{"compound": "AlC3Ga2W6", "space_group": "Cm, #8", "method": "PBEsol", "calculated band gap [eV]": 0.00}
{"compound": "AgMg6Rh", "space_group": "I4/mmm, #139", "method": "PBEsol", "calculated band gap [eV]": 0.00}
{"compound": "CdHfZn4", "space_group": "P4/mmm, #123", "method": "HSE06", "calculated band gap [eV]": 0.00}
{"compound": "P2PbZn", "space_group": "I-42d, #122", "method": "HSE06", "calculated band gap [eV]": 0.57}
{"compound": "ordered MgTe0.25Se0.75", "space_group": "Pm-3m, #221", "system": "-1% biaxial strain in the (111) plane", "method": "HSE06", "calculated band gap [eV]": 1.98}
{"compound": "AgMn4Nb6Pd", "space_group": "I4/mmm, #139", "method": "HSE06", "calculated band gap [eV]": 0.00}
{"compound": "Zn2GeO4", "space_group": "I-42m", "expt.": "Zn2GeO4 (R-3): band gap 4.68 eV", "method": "HSE06", "calculated band gap [eV]": 3.95}
{"compound": "MgGeN2O8", "space_group": "C2/m", "method": "DD-RSH-CAM", "calculated band gap [eV]": 5.57}
{"compound": "AgF8Y2", "space_group": "C2/m, #12", "method": "HSE06", "calculated band gap [eV]": 0.00}
{"compound": "zirconium disulfide (ZrS2)", "space_group": "P6_3mc, #186", "system": "-4.5% biaxial strain in the (0001) plane", "expt.": "unstrained ZrS2 (phase not stated): band gap 1.68 eV (single crystal, 298 K, indirect, E perpendicular to c, optical transmission)", "method": "optB86b-vdW", "calculated band gap [eV]": 0.52}
{"compound": "cinnabar-type mercury selenide", "space_group": "P3_121, #152", "system": "on the lattice of CdSe", "expt.": "unstrained HgSe (F-43m): band gap 0.0 eV (zero-gap material)", "method": "HSE06", "calculated band gap [eV]": 1.34}
{"compound": "AlLi3", "space_group": "Fm-3m, #225", "method": "r2SCAN", "calculated band gap [eV]": 0.00}